Calculated properties

When Hf2Zr3AlSi2N [#15] is calculated with r2SCAN, the 300 K resistivity of 8-nm-wide square nanowires calculated with the r²SCAN functional is 112.4 μΩ·cm.
When K2YO2 [#164] is calculated with r2SCAN, the 300 K resistivity of 8-nm-wide square nanowires calculated with the r²SCAN functional is 18.4 μΩ·cm.
When Zr4B2C2O [P-3m1] is calculated with r2SCAN, the 300 K resistivity of 8-nm-wide square nanowires calculated with the r²SCAN functional is 27.6 μΩ·cm.
When MgTi4GeN4 [P63/mmc] is calculated with r2SCAN, the 300 K resistivity of 8-nm-wide square nanowires calculated with the r²SCAN functional is 219.3 μΩ·cm.
When LiMgHfB6 [P-6m2] is calculated with r2SCAN, the 300 K resistivity of 8-nm-wide square nanowires calculated with the r²SCAN functional is 17.5 μΩ·cm.
When Cu7Ni2Te12 [#162] is calculated with r2SCAN, the 300 K resistivity of 8-nm-wide square nanowires calculated with the r²SCAN functional is 86.6 μΩ·cm.
We ran r2SCAN on Pd2Cu3 [I4/mmm] and found that its 300 K resistivity of 8-nm-wide square nanowires calculated with the r²SCAN functional is 14.4 μΩ·cm.
When Rh6Sn5Bi [#157] is calculated with r2SCAN, the 300 K resistivity of 8-nm-wide square nanowires calculated with the r²SCAN functional is 13.6 μΩ·cm.